Computed values

[r2SCAN+rVV10//rev-vdW-DF2] elementary step Al(CH3)Cl2* + * → AlCl2* + CH3* on Mo(110) (remark: the same calculation in rev-vdW-DF2 missed its lab check; no saddle, as the path falls straight to the products; a reactant or product has no intact minimum; further bonds break past the saddle): energy of the proposed path's top relative to the gas-phase reactant = -2.03 eV
[RPBE//rev-vdW-DF2] the reaction Al(CH3)2F* → Al(CH3)F* + CH3* on Ru(0001) (remark: no saddle, as the path falls straight to the products; a reactant or product has no intact minimum): energy of the proposed path's top relative to the gas-phase reactant = -0.74 eV
[optB88-vdW//rev-vdW-DF2] reaction AlH2(Me-amd)* → AlH(Me-amd)* + H* on Rh(111), Me-amd: N,N'-dimethylacetamidinate (remark: the same calculation in rev-vdW-DF2 missed its lab check; the path may not begin at the reactant's pose; no saddle was found on the path): energy of the proposed path's top relative to the gas-phase reactant = -3.56 eV